{"compound": "GaInN3Sc", "space_group": "P3m1, #156", "method": "DFT (PBEsol)", "remark": "without LO-TO splitting", "highest Γ-point phonon frequency [1/cm]": 617}